When PbF3 (Fm-3m) is calculated with r2SCAN+rVV10, the magnetic moment per atom is 0.22 μB/atom.

We ran r2SCAN+U+rVV10 on KFeBr3 (Pnma) and found that its magnetic moment per atom is 0.00 μB/atom.